Q: What does ωB97X-D3(BJ) give for the reactant complex of the gas-phase protolysis Pt(acac)2 + H2O2 → Pt(acac)(OOH) + Hacac (singlet; Hacac: acetylacetone (enol), acac: acetylacetonate)?
A: The H–O distance (bond formed in the reaction) is 1.97 Å and the Mayer bond order of the H–O bond formed in the reaction is 0.03.

Q: What does ωB97X-D3(BJ) give for the transition state of the gas-phase addition MoO2(acac)2 + CH3OH → MoO(CH3O)(acac)2(OH) (singlet path; acac: acetylacetonate)?
A: The breaking H–O bond length is 1.23 Å, the H-O Mayer bond order (breaking bond) is 0.44, the d(Mo–O) of the forming bond is 2.17 Å, the MBO(Mo···O) for the bond being formed is 0.65, the d(H–O) of the forming bond is 1.18 Å and the MBO(H···O) for the bond being formed is 0.51.